zinc-blende carborundum, iridium substituting for silicon (Ir_{Si}), most stable configuration of each charge state by HSE06 (remark: not checked against measurements) -> relaxation volume of the defect with charge 0 5.8 Å^3, minimum dE_f/dε over defect orientations for biaxial tensile strain in the (001) plane, charge state 0 -138 meV/%, maximum dE_f/dε over defect orientations for biaxial tensile strain in the (001) plane, charge state 0 -58 meV/%, dE_f/dε for uniaxial stress ∥ [110] (ε > 0 in tension, q = 0, min. over orientations) -73 meV/%, rate of change of the formation energy with uniaxial-stress tensile strain along [110], q = 0, highest value over orientations -31 meV/%